Simulation summary

DFT-PBEsol gives Cr2MoSi in Ama2 a D(E) averaged from about 0.4 eV below to about 0.4 eV above EF of 0.657 states/eV per atom, a G_Hill of 147.8 GPa, a VRH Young's modulus of 373.3 GPa, a max. Γ phonon freq. (computed cell) of 405.2 1/cm, a mixing enthalpy with respect to Pm-3n Mo3Si and Pm-3n Cr3Si of 54.75 meV atom⁻¹ and a ν (Hill average) of 0.263.
BEEF-vdW predicts that Pb4Hg2Se5Te in P-3m1 has a D(E) averaged from about 0.4 eV below to about 0.4 eV above EF of 0.260 states/eV per atom.
r2SCAN+SOC gives BAl6N6As in #160 a D(E) averaged from about 0.4 eV below to about 0.4 eV above EF of 0.059 states/eV per atom.
r2SCAN+D3(BJ) predicts that ZnHfBi in P4/nmm has a D(E) averaged from about 0.4 eV below to about 0.4 eV above EF of 0.407 states/eV per atom.
optB88-vdW predicts that AgSnSb in Ima2 (remark: doubtful: the k-mesh, or the interpolation on it, may be too coarse) has a D(E) averaged from about 0.4 eV below to about 0.4 eV above EF of 0.435 states/eV per atom.
DFT (r2SCAN) gives V10InGa in #12 (-1% equibiaxial strain in (100)) a D(E) averaged from about 0.4 eV below to about 0.4 eV above EF of 0.874 states/eV per atom, a strain energy per atom of 2.604 meV atom⁻¹ and an average in-plane stress (tensile positive) of -3.147 GPa.
HSE12 predicts that Mn2Fe4Al3In3 in I4/mmm (remark: doubtful: it relaxed to a cell whose proportions differ from the given one's by over 8%) has a D(E) averaged from about 0.4 eV below to about 0.4 eV above EF of 0.253 states/eV per atom, a spin polarization near the Fermi level of 3.71 % and a largest local magnetic moment (spin contribution) of 4.403 Bohr magnetons.
DFT (LDA) predicts that Ca2Pt3Cu in #166 has a D(E) averaged from about 0.4 eV below to about 0.4 eV above EF of 0.495 states/eV per atom.